Relaxed structures from a DFT study of an ordered monolayer of the alkyne C10H18 (R-C≡CH → RCC* + ½ H2, R = octyl) on bare Ta(110)

They can include metastable forms, forms that only their symmetry keeps from distorting, and reference structures, such as a clean host or a free molecule. Many lattices were held, and may come from another functional. Learned potentials proposed many of the starting structures, and made any amorphous part.

A slab (20 C, 34 H and 20 Ta atoms), relaxed in rev-vdW-DF2 with the first 10 atoms held:
74
Lattice="6.6556 5.3786 0 -3.8032 2.6893 0 0 0 36" pbc="T T F"
Ta -1.902 1.345 1
Ta 0.951 1.345 1
Ta 0 4.034 1
Ta 2.852 4.034 1
Ta 1.902 6.723 1
Ta 0 0 3.329
Ta -0.951 2.689 3.329
Ta 1.902 2.689 3.329
Ta 0.951 5.379 3.329
Ta 3.803 5.379 3.329
Ta -1.898 1.346 5.638
Ta 0.951 1.344 5.609
Ta -0.011 4.035 5.61
Ta 2.844 4.039 5.633
Ta 1.9 6.727 5.656
Ta 1.87 2.666 7.943
Ta -0.94 2.717 7.959
Ta 0.886 5.38 8.049
Ta -3.75 2.699 8.063
Ta 3.8 5.381 8.078
C -1.247 0.974 9.278
C 2.184 4.412 9.256
C -2.355 1.772 9.584
C 3.282 3.597 9.556
C -2.781 2.092 11.029
C 3.642 3.214 11
H 0.043 4.82 11.039
H -2.831 3.19 11.145
H 2.836 7.116 11.163
H 0.796 6.391 11.264
H 1.614 3.123 11.771
H 4.83 5.784 12.01
C -1.913 1.5 12.142
H -0.882 1.901 12.076
C 2.59 3.567 12.051
H 2.435 4.662 12.078
C 3.025 3.056 13.422
H -0.695 4.641 13.386
C -2.524 1.809 13.511
H 3.076 6.847 13.509
H 4.05 3.423 13.635
H -2.568 2.908 13.654
H 1.081 3.099 14.383
H 4.909 5.452 14.542
C 2.111 3.458 14.577
H 2.043 4.562 14.627
C 4.847 6.546 14.7
H -0.762 1.528 14.75
C 2.602 2.915 15.917
H -1.152 4.498 15.867
H 3.087 6.489 15.952
C 4.14 6.825 16.028
H 3.645 3.252 16.08
H -2.565 2.541 16.194
H 0.702 2.998 16.955
C 1.746 3.335 17.109
H 4.849 5.066 17.076
H 1.701 4.441 17.157
C 4.791 6.16 17.241
H -0.816 1.126 17.336
C 2.269 2.789 18.437
H -1.513 4.373 18.393
H 3 6.083 18.441
C 4.043 6.436 18.546
H 3.322 3.103 18.562
H -2.681 2.151 18.7
H 0.402 2.912 19.56
C 1.451 3.242 19.645
H 1.445 4.341 19.732
H 4.742 4.688 19.655
C 4.686 5.784 19.769
H -0.941 0.772 19.923
H 1.856 2.834 20.585
H 4.115 5.996 20.686

A slab (20 C, 34 H and 20 Ta atoms), relaxed in rev-vdW-DF2 with the first 10 atoms held:
74
Lattice="6.6556 5.3786 0 -3.8032 2.6893 0 0 0 36" pbc="T T F"
Ta -1.902 1.345 1
Ta 0.951 1.345 1
Ta 0 4.034 1
Ta 2.852 4.034 1
Ta 1.902 6.723 1
Ta 0 0 3.329
Ta -0.951 2.689 3.329
Ta 1.902 2.689 3.329
Ta 0.951 5.379 3.329
Ta 3.803 5.379 3.329
Ta 0.965 1.364 5.62
Ta 0.022 4.053 5.64
Ta 4.732 6.712 5.594
Ta 2.845 4.02 5.678
Ta 1.884 6.715 5.656
Ta -0.955 2.699 7.833
Ta 6.514 5.449 7.87
Ta 0.95 5.34 8.122
Ta 3.765 5.478 8.129
Ta 1.867 2.549 8.169
C -2.43 1.851 9.199
C 3.435 3.626 9.295
C -2.432 3.241 9.485
C 2.323 4.418 9.632
H 0.802 2.236 10.743
C 1.034 1.155 10.845
C 2.071 4.827 11.093
H 1.573 5.808 11.093
H 0.089 0.692 11.2
H 4.115 5.459 11.428
H -0.759 4.173 11.531
H 1.351 4.121 11.551
C -1.673 3.669 11.898
H -1.427 2.595 11.999
C 3.324 4.905 11.972
H 3.718 3.89 12.159
H 1.375 2.604 13.108
H 2.688 6.641 13.087
C 1.723 1.563 13.252
C 3.027 5.607 13.296
H 0.852 1.005 13.648
H 2.173 5.104 13.795
H 5.066 6.156 13.786
H -0.072 4.763 13.858
C -0.955 4.25 14.287
C 4.207 5.646 14.267
H -0.636 3.209 14.49
H 4.543 4.613 14.479
H 2.124 3.281 15.376
H 3.548 7.388 15.37
C 2.458 2.248 15.595
C 3.865 6.348 15.582
H 1.582 1.731 16.034
H 2.984 5.851 16.034
H -0.771 1.492 16.162
H 0.659 5.498 16.183
C -0.217 4.981 16.625
C 5.003 6.362 16.601
H 0.121 3.951 16.849
H 5.324 5.324 16.81
H -2.371 2.704 17.692
H 2.837 4.015 17.689
C -2.034 1.674 17.911
C 3.191 2.994 17.924
H 3.748 6.534 18.35
H 2.328 2.466 18.372
H -0.016 2.229 18.524
H 1.393 6.292 18.527
C -0.9 1.713 18.934
C 0.524 5.755 18.944
H -0.587 0.695 19.22
H 0.863 4.747 19.234
H -1.2 2.243 19.852
H 4.017 3.593 19.86

A slab (20 C, 34 H and 20 Ta atoms), relaxed in rev-vdW-DF2 with the first 10 atoms held:
74
Lattice="6.6556 5.3786 0 -3.8032 2.6893 0 0 0 36" pbc="T T F"
Ta -1.902 1.345 1
Ta 0.951 1.345 1
Ta 0 4.034 1
Ta 2.852 4.034 1
Ta 1.902 6.723 1
Ta 0 0 3.329
Ta -0.951 2.689 3.329
Ta 1.902 2.689 3.329
Ta 0.951 5.379 3.329
Ta 3.803 5.379 3.329
Ta 0.951 1.373 5.588
Ta 1.894 6.696 5.617
Ta 4.751 6.712 5.636
Ta -0.014 4.055 5.677
Ta 2.849 4.053 5.676
Ta 2.834 8.041 7.811
Ta -1.076 2.804 7.936
Ta 1.762 2.727 8.124
Ta 0.917 5.455 8.121
Ta 3.909 5.451 8.17
C 0.334 1.615 9.182
C 2.27 4.54 9.307
C -0.985 1.146 9.484
C 3.309 3.644 9.625
C -1.612 1.245 10.87
H 4.016 6.205 10.864
H 0.059 4.81 11.041
H -1.739 2.318 11.125
C 3.571 3.185 11.068
H 4.457 3.717 11.46
H 1.482 2.939 11.594
H 2.254 7.58 11.685
C 2.404 3.355 12.044
C 5.851 5.937 11.979
H 0.182 1.05 12.073
H 2.207 4.43 12.219
H 4.056 5.621 13.131
H -1 4.246 13.166
C 5.091 5.978 13.304
C 2.714 2.645 13.362
H -1.668 1.652 13.635
H -0.089 5.652 13.72
H 0.69 2.564 14.141
H 2.023 6.789 14.091
C 5.705 5.148 14.43
C 1.698 2.872 14.479
H 0.069 0.134 14.661
H 1.625 3.955 14.7
H 3.819 4.844 15.439
H -1.679 3.719 15.529
C 4.844 5.179 15.693
C 2.071 2.114 15.753
H 4.736 6.228 16.034
H -0.707 5.091 16.058
H 1.67 5.964 16.513
H 0.089 2.048 16.625
C 1.575 7.018 16.843
C 1.115 2.339 16.923
H 2.601 7.345 17.104
H 1.063 3.421 17.155
H 3.472 4.059 17.822
H -2.22 3.179 17.934
C 4.492 4.392 18.087
C 1.518 1.567 18.179
H 4.387 5.447 18.402
H -1.263 4.555 18.478
H 1.315 5.186 18.966
H -0.466 1.462 19.078
C 0.557 1.771 19.348
C 1.22 6.247 19.25
H 0.512 2.832 19.645
H 2.22 6.594 19.562
H 4.359 3.614 20.127
H 0.863 1.189 20.231

A slab (10 C, 17 H and 12 Ta atoms), relaxed in rev-vdW-DF2 with the first 6 atoms held:
39
Lattice="4.754 2.6893 0 -3.8032 2.6893 0 0 0 36" pbc="T T F"
Ta -1.902 1.345 1
Ta 0.951 1.345 1
Ta 0 4.034 1
Ta 0 0 3.329
Ta -0.951 2.689 3.329
Ta 1.902 2.689 3.329
Ta 0.958 1.344 5.638
Ta 2.856 4.027 5.64
Ta 0.009 4.027 5.659
Ta -0.935 2.63 7.977
Ta 1.977 2.635 8.047
Ta -3.739 2.696 7.967
C 0.635 3.591 9.204
C -0.473 4.37 9.533
H -0.481 1.072 11.008
C 3.033 1.993 11.01
H 2.066 2.509 11.107
C 4.142 2.85 11.63
H -0.858 3.722 11.559
H 1.303 4.996 11.571
H 0.35 2.338 13.052
C 3.856 3.257 13.074
H 2.893 3.803 13.118
H 1.169 0.886 13.638
C 0.207 1.436 13.68
H 3.717 2.35 13.696
C -0.076 1.859 15.121
H 1.188 3.618 15.121
H -1.031 2.419 15.158
H -0.235 0.956 15.743
H 1.992 2.154 15.692
C 1.034 2.71 15.738
H -2.733 2.214 17.187
C 0.757 3.123 17.185
H -0.205 3.67 17.228
H 0.617 2.216 17.802
H 2.829 3.444 17.794
C 1.869 3.986 17.781
H 1.641 4.289 18.815

A slab (10 C, 17 H and 12 Ta atoms), relaxed in rev-vdW-DF2 with the first 6 atoms held:
39
Lattice="4.754 2.6893 0 -3.8032 2.6893 0 0 0 36" pbc="T T F"
Ta -1.902 1.345 1
Ta 0.951 1.345 1
Ta 0 4.034 1
Ta 0 0 3.329
Ta -0.951 2.689 3.329
Ta 1.902 2.689 3.329
Ta 0.952 1.348 5.639
Ta 2.849 4.03 5.639
Ta -0.004 4.038 5.662
Ta -0.008 0.049 7.979
Ta -1.007 2.677 7.972
Ta 1.834 2.735 8.046
C -0.624 4.474 9.211
C 0.477 3.684 9.533
H -0.945 2.015 10.966
H 1.661 2.668 11.042
C 0.785 3.331 10.997
H 1.058 4.262 11.532
C -0.41 2.66 11.695
H -1.135 3.432 12.008
H 0.588 0.936 12.512
C 0.016 1.805 12.889
H 2.823 3.571 13.1
H 0.719 2.377 13.525
C -1.147 1.312 13.751
H -1.613 2.176 14.263
H 0.547 4.724 14.257
C 4.03 2.954 14.785
H 0.171 0.626 15.328
H 2.011 2.335 15.253
C 2.935 2.613 15.795
H -0.291 3.253 16.167
H 2.681 3.52 16.378
C -0.494 4.17 16.752
H 1.269 0.942 17.313
H 0.455 4.418 17.263
C -1.576 3.888 17.795
H 2.049 2.084 18.429
H -1.298 3.052 18.455

A slab (20 C, 34 H and 28 Ta atoms), relaxed in rev-vdW-DF2 with the first 14 atoms held:
82
Lattice="-9.5081 2.6893 0 -0.9508 -5.3786 0 0 0 36" pbc="T T F"
Ta -2.852 -4.034 1
Ta -9.508 -1.345 1
Ta -6.656 -1.345 1
Ta -3.803 -1.345 1
Ta -0.951 -1.345 1
Ta -7.606 1.345 1
Ta -4.754 1.345 1
Ta -7.606 -2.689 3.329
Ta -4.754 -2.689 3.329
Ta -1.902 -2.689 3.329
Ta -8.557 0 3.329
Ta -5.705 0 3.329
Ta -2.852 0 3.329
Ta 0 0 3.329
Ta -5.708 -4.032 5.62
Ta -2.853 -4.025 5.642
Ta -3.797 -1.331 5.646
Ta -0.947 -1.346 5.648
Ta -7.614 1.342 5.638
Ta -9.514 -1.351 5.659
Ta -6.66 -1.344 5.66
Ta -4.766 -2.689 7.926
Ta -5.661 0.009 7.94
Ta -7.598 -2.739 7.97
Ta -8.516 -0.004 7.987
Ta -2.842 0.04 7.969
Ta -9.513 2.645 7.992
Ta -1.866 -2.705 8.084
C -8.877 -1.799 9.234
C -3.234 -1.749 9.248
C -4.351 -0.94 9.426
C -9.989 -1.008 9.545
H -5.971 0.095 10.438
H -6.114 -2.451 10.679
C -5.095 -0.562 10.696
H -1.202 0.055 10.739
C -0.953 -3.544 11.003
H -1.714 -2.753 11.071
H -4.454 0.069 11.343
C -5.623 -1.795 11.43
C -1.539 -4.859 11.542
H -9.603 -0.532 11.625
H -4.766 -2.374 11.826
H -9.284 2.487 11.753
H -7.423 -0.834 12.125
H -7.758 -3.303 12.284
H -2.633 -1.082 12.438
H -3.235 -3.947 12.503
C -6.625 -1.484 12.536
C -2.43 -4.662 12.767
C -7.254 -2.756 13.107
H -6.139 -0.903 13.343
C -2.11 -0.58 13.276
H -6.452 -3.429 13.473
H -1.858 -4.179 13.584
H -1.314 -1.281 13.595
H -9.048 -1.821 13.87
H -8.449 1.067 13.961
H -3.906 0.313 14.081
C -8.251 -2.498 14.235
H -4.203 -2.2 14.165
C -3.093 -0.357 14.426
C -7.927 1.599 14.782
C -3.703 -1.645 14.982
H -7.746 -1.955 15.056
H -7.124 0.915 15.119
H -2.584 0.188 15.245
H -2.894 -2.307 15.346
H -0.196 -0.172 15.604
H -0.534 -2.697 15.663
H -5.52 -0.754 15.742
H -5.793 -3.281 15.902
C -8.902 1.833 15.937
C -4.702 -1.401 16.114
C -9.514 0.535 16.465
C -5.286 -2.692 16.685
H -8.375 2.357 16.755
H -4.206 -0.827 16.919
H -8.735 -0.139 16.857
H -4.494 -3.328 17.114
H -0.728 -1.966 17.276
H -6.021 -2.49 17.481

A slab (20 C, 34 H and 28 Ta atoms), relaxed in rev-vdW-DF2 with the first 14 atoms held:
82
Lattice="8.5572 8.0679 0 -3.8032 2.6893 0 0 0 36" pbc="T T F"
Ta -1.902 1.345 1
Ta 0.951 1.345 1
Ta 0 4.034 1
Ta 2.852 4.034 1
Ta 1.902 6.723 1
Ta 4.754 6.723 1
Ta 3.803 9.412 1
Ta 0 0 3.329
Ta -0.951 2.689 3.329
Ta 1.902 2.689 3.329
Ta 0.951 5.379 3.329
Ta 3.803 5.379 3.329
Ta 2.852 8.068 3.329
Ta 5.705 8.068 3.329
Ta 0.005 4.064 5.592
Ta 3.807 9.408 5.634
Ta 6.654 9.389 5.605
Ta 0.946 1.363 5.656
Ta 2.828 4.009 5.689
Ta 1.894 6.708 5.662
Ta 4.763 6.713 5.655
Ta -0.934 2.76 7.816
Ta 2.871 8.062 7.948
Ta 0.912 5.323 8.001
Ta 3.767 5.365 8.045
Ta 5.79 8.006 8.012
Ta 4.843 10.617 7.964
Ta 1.78 2.633 8.078
C -1.366 1.059 9.113
C 1.312 7.124 9.225
C -0.072 1.53 9.503
C 2.44 6.352 9.541
H -1.296 4.297 10.549
H 4.926 6.911 10.65
H 1.778 3.205 10.881
C 0.381 1.543 10.952
C 2.907 6.251 11.007
H 3.812 8.226 11.061
C 1.764 2.135 11.194
H 3.202 5.213 11.235
H 0.365 0.501 11.334
C 4.084 7.181 11.319
H -0.37 2.093 11.555
H 2.056 6.51 11.664
H 0.533 4.683 12.29
H 6.655 7.44 12.325
H 3.678 3.6 12.619
C -1.6 4.708 12.654
H 5.755 8.92 12.669
C 4.565 7.109 12.766
C -0.191 5.228 12.928
H -1.663 3.644 12.958
H 4.712 6.047 13.049
C 5.876 7.865 12.989
H 1.479 2.558 13.295
H 3.786 7.501 13.447
H 4.67 10.662 14.031
H 2.357 5.139 14.077
H -0.877 1.459 14.314
C 0.213 5.102 14.396
H 1.643 6.722 14.397
C 6.354 7.818 14.439
H 0.167 4.037 14.699
C 1.603 5.657 14.701
C 7.715 8.475 14.664
H 6.405 6.762 14.771
H -0.533 5.624 15.025
H 5.601 8.301 15.091
H -2.047 3.185 15.741
H 4.153 5.662 15.872
H 0.98 2.068 16.028
C -0.388 0.372 16.123
C 1.994 5.54 16.175
H 3.383 7.221 16.233
C 0.984 1.009 16.338
H 1.983 4.474 16.471
C 3.366 6.145 16.474
H 4.384 10.079 16.47
H -1.141 0.886 16.75
H 1.224 6.035 16.795
H -2.509 3.661 17.394
H 3.638 6.035 17.536

A slab (20 C, 34 H and 28 Ta atoms), relaxed in rev-vdW-DF2 with the first 14 atoms held:
82
Lattice="0 8.0679 0 -6.6556 2.6893 0 0 0 36" pbc="T T F"
Ta -1.902 1.345 1
Ta -5.705 4.034 1
Ta -2.852 4.034 1
Ta 0 4.034 1
Ta -3.803 6.723 1
Ta -0.951 6.723 1
Ta -4.754 9.412 1
Ta 0 0 3.329
Ta -3.803 2.689 3.329
Ta -0.951 2.689 3.329
Ta -4.754 5.379 3.329
Ta -1.902 5.379 3.329
Ta -5.705 8.068 3.329
Ta -2.852 8.068 3.329
Ta -1.884 1.353 5.639
Ta -5.705 4.028 5.632
Ta -3.802 6.725 5.629
Ta -0.96 6.716 5.64
Ta -4.752 9.409 5.648
Ta -2.846 4.041 5.651
Ta -0.005 4.022 5.664
Ta -2.823 8.083 7.94
Ta -0.905 2.65 8.03
Ta -3.728 2.667 7.977
Ta -4.749 5.37 8.043
Ta -1.915 5.387 7.987
Ta -0.016 8.045 7.964
Ta -5.749 8.082 7.984
C -5.088 3.528 9.217
C -4.39 7.207 9.226
C -3.26 6.416 9.467
C -6.203 4.31 9.567
H -1.643 5.715 10.726
C -2.688 6.08 10.836
H -1.828 2.652 10.976
C -6.501 4.454 11.066
H -0.497 3.817 11.153
H -2.382 8.186 11.242
H -3.261 5.237 11.264
H -0.176 0.77 11.428
C -0.856 2.824 11.488
H -4.846 7.624 11.512
H -5.539 4.652 11.582
C -2.729 7.286 11.788
C -4.13 7.528 12.351
H -2.016 7.126 12.618
H -3.947 9.661 12.642
H -3.03 3.741 12.923
H -4.442 6.636 12.929
C -1.072 2.839 13.006
H -6.354 9.08 12.987
H -1.699 4.893 13.098
C -4.23 8.769 13.235
H -1.419 1.842 13.337
C -2.067 3.91 13.445
H -0.098 3.01 13.507
C -5.628 8.968 13.818
H -3.497 8.7 14.064
H -5.493 3.028 14.194
H -5.926 8.053 14.367
H -1.219 7.737 14.615
H -4.273 4.929 14.735
C -5.735 10.172 14.755
C -2.332 4.001 14.947
H -2.933 6.073 14.857
H -2.719 3.036 15.324
C -3.322 5.122 15.269
C -0.454 7.629 15.407
H -4.966 2.016 15.548
H -1.38 4.184 15.484
H -0.317 1.691 15.852
H -0.7 6.693 15.943
C -0.544 0.744 16.368
H -5.514 6.356 16.475
H -4.112 7.437 16.644
H -1.551 0.837 16.807
C -3.617 5.315 16.755
C -4.558 6.494 17.007
H -6.482 3.326 17.198
H -4.057 4.388 17.166
H -2.668 5.473 17.3
H -4.785 6.619 18.077
